DFT results

Task: estimate the r²SCAN molecular dynamics result for one impact of a neutral 50 eV Ar atom on Mo(110) covered by a half-monolayer O adlayer in threefold hollows, (2×1) periodicity (incident at 75° from the normal, on a line that passes 1.74 Å from O 1.1 Å above the top and 1.92 Å from O 1.1 Å above the top, slab at 0 K) (remark: not checked against measurements; one trajectory, not a mean).
Answer: post-relaxation number of broken bonds between the remaining slab atoms 2 and number of bonds formed in the slab between the remaining atoms after relaxation 2

Q: What does HSE06 give for the C(F) defect in calcium fluoride [Fm-3m]?
A: The shortest C–F bond length, q = +1 is 1.45 Å, the off-center distance of the C dopant, charge state +1 is 0.37 Å, the shortest C–Ca bond length, q = -1 is 2.35 Å, the off-center distance of the C dopant, charge state -1 is 0.00 Å, the shortest C–Ca bond length, q = -2 is 2.26 Å and the off-center distance of the C dopant, charge state -2 is 0.00 Å.

Q: What does HSE06 give for Sb on Sn's site next to Zn on Sn's site in rutile SnO2 [P42/mnm] (in its lowest form at each charge) (remark: the supercell may bias an open shell's anisotropy; not checked against measurements)?
A: The lowest principal elastic dipole moment at charge 0 (positive sign: defect expands the lattice) is -5.3 eV, the intermediate eigenvalue of the elastic dipole tensor in charge state 0 (positive for lattice expansion) is -3.1 eV and the largest principal value of the elastic dipole tensor in charge state 0 (positive for lattice expansion) is 4.0 eV.

Q: What does RPBE//rev-vdW-DF2 give for the reaction HCOOH* → COOH* + H* on Ru(0001) precovered with 1.3 hfac per nm² (1.59 nm² cell, hfac: hexafluoroacetylacetonate) (remark: the clean surface's cell may differ in width)?
A: The transition-state energy relative to that on the clean surface, both referenced to the gas phase is 0.00 eV.

Q: What does HSE06 give for Y(Al)-C(O) in α-alumina (charge 0, spin 1, about C1 symmetry, nucleus: Al with 5 O at 1.85 to 2.03 Å and 1 C at 1.93 Å, 1.93 Å from the atom with the most spin)?
A: The ²⁷Al quadrupolar coupling constant is -11.9 MHz, the EFG asymmetry parameter η is 0.35, the spin density integrated over the atom's Voronoi cell is 0.011 electrons, the s-projected spin magnetization within the atom's PAW sphere is -0.005 electrons, the l = 1 component of the spin population in the atom's PAW sphere is -0.004 electrons and the d-projected spin magnetization within the atom's PAW sphere is 0.006 electrons.

Task: estimate the r²SCAN ΔSCF on r²SCAN+rVV10 geometries result for an O atom (bonded to S, and to Hf of the surface; one of 2 alike) of intact adsorbed SO2 on hydroxylated monoclinic HfO2(-111) surface (2.3 terminal OH/nm², 2.3 bridging OH/nm²) (coverage 0.76 per nm²) (remark: not checked against measurements).
Answer: O 1s core-electron binding energy shift (ΔCEBE) relative to O bound to S in an isolated SO2 molecule -3.10 eV, initial-state term of ΔE_B(O 1s) relative to O attached to S in SO2 gas -1.20 eV and final-state term of ΔBE(O 1s) vs. gas-phase SO2 (reference O bonded to S) -1.90 eV

Q: What does optB88-vdW//rev-vdW-DF2 give for the W(CH3)6* → W(CH2)(CH3)5* + H* step on Si-terminated t-WSi2(112) at a CH3 precoverage of 4.8 nm⁻² (1.24 nm² cell) (remark: the same calculation in rev-vdW-DF2 missed its lab check on clean surfaces' barriers; a lower path, on which other bonds change too, may exist; the clean surface's value is doubtful)?
A: The transition-state energy relative to that on the clean surface, both referenced to the gas phase is 1.74 eV.

Task: estimate the rev-vdW-DF2//r²SCAN+rVV10 result for a neutral Bi atom on As's site in clean InAs(110) (1.57 nm² cell) (remark: r2SCAN+rVV10 missed its lab check).
Answer: ΔE_seg(L6→L1, the top layer), negative for favourable segregation -0.67 eV, E_seg (layer 6 → layer 2), negative if favorable -0.11 eV, ΔE_seg(L6→L3), negative for favourable segregation -0.12 eV and layer-6-to-layer-4 segregation energy, negative values favour segregation -0.02 eV

Task: estimate the r²SCAN+rVV10 result for the reaction As-As + H2 → As-H + H-As of one molecule with one As-As bond in As2Se3 in non-crystalline form (at one 2.54 Å bond picked for a low product, with the attacked As bonded to 2 Se and 1 As, and the leaving As to 2 Se and 1 As at angles of 84° and 114° to the bond, with the molecule beside it, before it reacts) (remark: a learned potential made the glass).
Answer: interatomic distance between the attacked and leaving arsenic atoms 2.54 Å, As–H distance (attacked atom to the molecule's attacking atom) 5.72 Å, d(H_attacking–H_transferred) 0.75 Å and distance between the leaving As and the transferred H 5.10 Å

Task: estimate the HSE06 on r²SCAN geometries result for an O atom (bonded to 1 In and 2 Ga; to 2 In and 2 Ga without the defect; 3.03 Å from the defect) at an O vacancy (charge +2; the missing O was bonded to 1 In, 1 Ga and 1 Zn; nearest metals Zn at 1.8 Å, Ga at 2.0 Å, In at 2.6 Å, In at 3.3 Å and In at 3.4 Å) in amorphous In-Ga-Zn-O (In:Ga:Zn = 3:1:2) (remark: such values missed their lab check; a learned potential made the glass; the structure isn't a minimum in HSE06).
Answer: ¹⁷O NMR quadrupolar coupling parameter C_Q 5.55 MHz

Task: estimate the HSE06 result for a near-interface V_O at the 4H-SiC(1-100)/SiO2 interface (2.0 Å into the amorphous SiO2 from interface 1, at a site bonded to 2 Si) (remark: one site in one model; one charge is only metastable; a nearby site is lower; a lower state of another sort isn't counted; the carrier is trapped on other atoms nearby; this method missed its lab check).
Answer: thermodynamic transition level ε(-1/-2) relative to the valence band maximum of amorphous SiO2 6.50 eV and (-1/-2) charge transition level below the CBM of amorphous SiO2 0.97 eV

Q: What does r²SCAN+rVV10 give for a short-circuited Au(001)/PbTiO3(001)/Au(001) capacitor with a tetragonal P4mm film (17 cation planes thick, ending in TiO2, fcc Au strained to fit the film, abrupt single-domain model, planes counted from the interface that the polarization points away from) (remark: not checked against measurements; the electrode is strained by up to 5.7%)?
A: The average atoms-in-molecules (AIM) charge per cation in cation layer 1 is 2.26 e, the average atoms-in-molecules (AIM) charge per cation in cation layer 2 is 1.44 e, the average atoms-in-molecules (AIM) charge per cation in cation layer 3 is 2.31 e, the average atoms-in-molecules (AIM) charge per cation in cation layer 4 is 1.43 e, the average atoms-in-molecules (AIM) charge per cation in cation layer 5 is 2.31 e and the average atoms-in-molecules (AIM) charge per cation in cation layer 6 is 1.43 e.

Q: What does ωB97M-V/SMD//B3LYP-D4 give for In-P bond oxidation in an aqueous medium with H2O2 as the oxidizing agent (InP represented by an In(OH)2(H2O)-PH2 cluster) (3 further explicit waters, etchant at 1 mol/L, multistep oxidation) (remark: this method missed its lab check; B3LYP-D4 and ωB97M-V disagree, so the saddle may be misplaced; probably too high, as this functional overestimates saddles with a long O-O bond; the metal has fewer neighbors than in many solids, so may react far more easily than its film; the metal may hold too few waters; ωB97M-V's barriers on metals are below measured ones)?
A: The implicit-solvent correction to the activation free energy at 25 °C is -53.6 kJ mol⁻¹.

Task: estimate the HSE06 result for V_O defect in amorphous In-W-Zn oxide, In/W/Zn = 3/1/2 (Fermi level at the conduction band minimum, against ½O2) (remark: a learned potential made the glass; not checked against measurements; single trapped electrons weren't searched, and may be lower in hybrids).
Answer: standard deviation of the site-dependent formation energy for the charge state q = +2 0.50 eV

Q: What does DD-PBE0 on HSE06 geometries give for Hf(La)-F(O) in hexagonal lanthanum oxide (charge -1, spin 1/2, on the O site with 6 La at a mean 2.73 Å, about C1 symmetry, nucleus: O with 4 La at 2.32 to 2.39 Å, 2.37 Å from the atom with the most spin) (remark: the cell is far too small for this state)?
A: The ¹⁷O Fermi contact term is -2.35 MHz, the A_dip(¹⁷O) (A∥ = A_iso + 2A_dip) is -3.93 MHz, the ¹⁷O quadrupole coupling constant is 0.92 MHz and the spin density integrated over the atom's Voronoi cell is 0.075 electrons.

Task: estimate the collision theory for hard spheres 5 Å across result for the gas-phase ligand exchange Sc(Me-amd)Cp2 + AlCl3 → ScCp2Cl + Al(Me-amd)Cl2 (Me-amd: N,N'-dimethylacetamidinate) (remark: not checked against measurements; no saddle was found, and the real rate may be far lower).
Answer: upper-bound log₁₀[k_∞(100 °C)/(cm³ molec⁻¹ s⁻¹)] -9.6, upper-bound log₁₀[k_∞(200 °C)/(cm³ molec⁻¹ s⁻¹)] -9.6, upper-bound log₁₀[k_∞(300 °C)/(cm³ molec⁻¹ s⁻¹)] -9.5 and upper-bound log₁₀[k_∞(400 °C)/(cm³ molec⁻¹ s⁻¹)] -9.5